Calculated properties

Within LAK on r²SCAN geometries, an O atom (bonded to 1 Ga and 2 Zn; 2.73 Å from the defect) at an O vacancy (charge +2; the missing O was bonded to 2 Ga and 1 Zn; nearest metals Ga at 2.1 Å, Ga at 2.7 Å, Zn at 2.7 Å, Ga at 3.4 Å and Zn at 3.9 Å) in amorphous InGaZnO4 (cooled at 270 K/ps) (remark: such values missed their lab check; a learned potential made the glass) is found to have an electric quadrupole coupling constant C_Q of the O-17 nucleus of 3.23 MHz.